Computed values

## CuCrO2 in R-3m, no. 166
revTPSS results
remark: in its own antiferromagnetic order
net magnetic moment: 0.00 μB/atom

## 6H-B phase of Ba3NiSb2O9
PBE0 results
remark: in its own antiferromagnetic order
net magnetic moment: 0.00 μB/atom

## BiCu3O2(SeO3)2Cl in Pmmn, no. 59
HSE06+D3 results
net magnetic moment: 0.20 μB/atom

## L21 Pd2HfGa
AM05 results
net magnetic moment: 0.00 μB/atom

## TiRh in P4/mmm
revPBE results
net magnetic moment: 0.00 μB/atom

## rhombohedral TiF3 in R-3c, no. 167
PBE0 results
net magnetic moment: 0.25 μB/atom

## tetragonal U3Si
HSE results
remark: in its own antiferromagnetic order
net magnetic moment: 0.00 μB/atom

## tetrahedrite Cu12Sb4S13
PBE0 results
net magnetic moment: 0.07 μB/atom

## α-MnS in Fm-3m
r2SCANh results
remark: in its own antiferromagnetic order
net magnetic moment: 0.00 μB/atom

## tetragonal Mn2Sb in P4/nmm
DFT-LDA results
remark: in its own antiferromagnetic order
net magnetic moment: 0.00 μB/atom
expt.: saturation moment per atom = 0.633 μB

## B1 SmTe, 4f in valence
r2SCAN+U results
remark: in its own antiferromagnetic order
net magnetic moment: 0.00 μB/atom

## Co2MnSn in Fm-3m
optB88-vdW results
net magnetic moment: 1.26 μB/atom
expt.: saturation moment per atom = 1.27 μB

## cubic NiCr2O4
MS2 results
net magnetic moment: 0.00 μB/atom
expt.: saturation moment per atom = 0.043 μB (spinel)

## CeNi2Al3 in P6/mmm
vdW-DF3-opt2 results
net magnetic moment: 0.00 μB/atom

## CeCo3B2 in P6/mmm, no. 191
optB88-vdW results
net magnetic moment: 0.00 μB/atom

## Y3Fe5O12 in Ia-3d
HSE results
net magnetic moment: 0.25 μB/atom
expt.: saturation moment per atom = 0.251 μB (garnet, 0 K)

## MnGeP2 chalcopyrite
r2SCAN+D4 results
remark: in its own antiferromagnetic order
net magnetic moment: 0.00 μB/atom

## Heusler Ru2MnGa
HSE results
remark: in its own antiferromagnetic order
net magnetic moment: 0.00 μB/atom

## tetragonal Nb5Ge3
MS2 results
net magnetic moment: 0.00 μB/atom

## CuFeS2 in I-42d
HSE06+D3 results
remark: D3 may have made this false; in its own antiferromagnetic order
net magnetic moment: 0.00 μB/atom

## lacunar spinel GaV4S8 in F-43m, no. 216
GGA-PBEsol results
net magnetic moment: 0.04 μB/atom
expt.: saturation moment per atom = 0.062 μB

## L12 FeNi3 in Pm-3m
BLYP results
net magnetic moment: 1.20 μB/atom
expt.: saturation moment per atom = 1.2 μB (Cu3Au type, 0 K, ordered state)

## brownmillerite-type Sr2Co2O5 in Ima2, no. 46
GGA-PBEsol results
net magnetic moment: 0.05 μB/atom

## EuCdGeSe4 in Ama2, no. 40
r2SCAN+rVV10 results
remark: in its own antiferromagnetic order
net magnetic moment: 0.00 μB/atom

## rock-salt UO
PBE+D3 results
net magnetic moment: 0.94 μB/atom

## Gd4GaSbS9 in Aea2, no. 41
revPBE results
remark: in its own antiferromagnetic order
net magnetic moment: 0.00 μB/atom

## Eu3S4 in I-43d, no. 220
HSE06+D3 results
net magnetic moment: 2.71 μB/atom

## alpha-Fe2O3
revPBE+D3 results
remark: in its own antiferromagnetic order
net magnetic moment: 0.00 μB/atom
expt.: saturation moment per atom = 0.002 μB (α (hematite), in a saturating field, along perpendicular to [111], weak ferromagnetic moment of canted antiferromagnet)

## C15 TmPt2
vdW-DF-cx results
remark: 4f moments left out
net magnetic moment: 0.00 μB/atom

## tetragonal FeTe in P4/nmm
LAK results
remark: in its own antiferromagnetic order
net magnetic moment: 0.00 μB/atom

## LuCo3B2 in P6/mmm
r²SCAN results
net magnetic moment: 0.05 μB/atom

## berthierite (FeSb2S4)
rev-vdW-DF2 results
net magnetic moment: 0.00 μB/atom